Computed values

compound; symmetry; case; expt.; functional; remark; result
MnSi31B16P16; C2; -; -; DFT-r2SCAN; -; "density ρ 2.71 g/cm3; ΔE vs. competing phases 74 meV atom⁻¹; energy of cohesion 4.88 eV per atom"
Ba3Pt4As4; Immm; -; -; DFT-r2SCAN; -; "density ρ 9.42 g/cm3; ΔE vs. competing phases 56 meV atom⁻¹; energy of cohesion 4.66 eV per atom; DOS at EF 0.36 per eV per atom"
EuH; Fm-3m; (311) slab; -; DFT-r2SCAN; -; specific surface energy 0.64 J/m2
lead aluminate; Ama2; -; -; DFT-HSE06; -; "computed smallest valence-to-conduction band separation at the same k-point 5.27 eV; computed electronic band gap Eg with SOC included 5.02 eV"
Ru5Ir7; Cm; (31-3) slab; -; DFT-r2SCAN; -; specific surface energy 2.65 J/m2
Cu16GaB15Se32; I-4; (100) surface; -; DFT-r2SCAN; -; specific surface energy 1.27 J/m2
pyrochlore scandium digermanate; -; neutral O vacancy defect (Vac(O)), in the oxygen-rich limit; -; DFT-r2SCAN; -; formation energy 4.66 eV
V15WP64; C2; -; -; DFT-HSE06; -; computed Eg 0.92 eV
Ra2BiFeS5; Pnma; -; -; r2SCAN+rVV10; -; magnetic moment 0.00 Bohr magnetons per atom
ZrW2O8; P213; -; band gap = 4.0 eV (powder); G₀W₀@r2SCAN; -; computed G₀W₀ gap 6.01 eV
La4SnTe3; Pm-3m; -; -; r2SCAN+rVV10; -; compression modulus 58 GPa
AgMg2GaS4; I-42m; -; -; a calculation of effective masses (r2SCAN on HSE06's structure, without spin-orbit coupling); -; "energy separation between the CBM and the opposite-spin conduction band edge 0.00 eV; energy separation to the next conduction band at the CBM 0.98 eV; closest approach in energy of the top valence band to the next lower band around the VBM 0.24 eV; mh* along the lightest direction 2.31 m_e; hole effective mass in the heaviest direction 6.12 m_e; depth of the highest opposite-spin valence state below the valence band maximum 0.00 eV"
Mg2Pd5Tl; Pbam; -; -; DFT-r2SCAN; -; magnetic moment 0.00 Bohr magnetons per atom
yttrium heptatantalate; P-6c2; -; -; DFT-r2SCAN; without LO-TO splitting; highest phonon wavenumber at q = 0 (without LO–TO splitting) 991 cm⁻¹
AgCd2AlSe2S2; Cm; -; -; r2SCAN+rVV10; -; E_form -0.71 eV per atom
ordered ZnGe0.5Si0.5As2; I-4; -; -; DFT-HSE06; -; computed smallest valence-to-conduction band separation at the same k-point 1.59 eV
Cd3BeSe4; I-42m; -; -; DFT-HSE06; -; magnetic moment 0.00 Bohr magnetons per atom
Ag16Sn7OsSe16S8; Pm; -; -; r2SCAN+rVV10; -; magnetic moment 0.00 Bohr magnetons per atom
CsSnSe3; P-1; -; -; r2SCAN+rVV10; -; V/N 32.4 A^3/atom
SrZn2O3; Cmc21; -; -; DFT-HSE06; -; E_form -1.94 eV per atom
Ba24Sc23SbO60; Pm; -; -; DFT-r2SCAN; -; V/N 15.7 A^3/atom
NbBe4; I4/mmm; -; -; DFT-r2SCAN; -; V/N 9.9 A^3/atom
Nd3Cu2Ga3; Cmcm; -; -; DFT-r2SCAN; -; compression modulus 66 GPa
Ag2GaBS4; I-4; -; -; DFT-HSE06; -; "computed smallest valence-to-conduction band separation at the same k-point 2.93 eV; computed electronic band gap Eg with SOC included 2.77 eV; density ρ 4.67 g/cm3; ΔE vs. competing phases 30 meV atom⁻¹"
Pr2Ir3Al; R-3m; (0001) slab; -; DFT-r2SCAN; -; E_vac − EF 2.71 eV
CdZn3S4; P-43m; (331) surface; -; DFT-r2SCAN; may be polar; specific surface energy 0.68 J/m2
RbGe26Te27; Fm-3m; no spin; -; HSEsol; -; computed Eg 0.00 eV
DyFeB; P4/nmm; -; -; r2SCAN+rVV10; "4f moments left out; the magnetic order is undecided"; "maximum local magnetic moment 1.78 μB; μ_0M_s 0.41 T; absolute spin polarisation at the Fermi level 31 %; energy change from FM to the most stable non-FM ordering 0.0 meV per magnetic atom"
CoIr4; I4/m; -; -; DFT-r2SCAN; -; "shear modulus G 200 GPa; Young's modulus of elasticity 499 GPa"
MgB12C2; Imma; -; -; G₀W₀@r2SCAN; -; computed G₀W₀ gap 3.18 eV
Fe2Pd6Cu; Fmmm; -; -; DFT-r2SCAN; -; "maximum local magnetic moment 3.50 μB; μ_0M_s 0.80 T; absolute spin polarisation at the Fermi level 56 %; energy change from FM to the most stable non-FM ordering 25 meV per magnetic atom"
In2TeSe; P-6m2; -; -; DFT-r2SCAN; -; E_form -0.56 eV per atom